Calculated properties

| crystal | symmetry | system | theory | minimum B-Pt distance [Å] | minimum B-Al distance [Å] | B offset from the closest perfect-lattice Al position (a vacancy) [Å] |
|---|---|---|---|---|---|---|
| PtAl2 (platinum dialuminide) | Fm-3m | boron trapped by the aluminum vacancy, B next to 3 Pt and 3 Al | r²SCAN | 2.21 | 2.63 | 0.71 |